dissociation of adsorbed CO2 into adsorbed CO and O on O-precovered Ru(0001) (9.8 O atoms per nm²), 1.02 nm² cell by r2SCAN+rVV10//rev-vdW-DF2 (remark: the same calculation in rev-vdW-DF2 missed its lab check on clean surfaces' barriers) → activation barrier from the adsorbed reactant 0.80 eV, reverse activation barrier from the separately adsorbed products 1.42 eV, energy of the transition state relative to the gas-phase reactant 0.52 eV
the reaction MoO* → Mo* + O* on Mo(111) by r2SCAN+rVV10//rev-vdW-DF2 (remark: the same calculation in rev-vdW-DF2 missed its lab check) → activation barrier from the adsorbed reactant 1.03 eV